Simulation summary

Within DFT-PBE, a neutral N interstitial in rock-salt ScN (space group Fm-3m) (54-atom cell, Sc-rich) (remark: doubtful: it includes the strain energy of another functional's geometry) is found to have an energy of formation of 7.98 eV.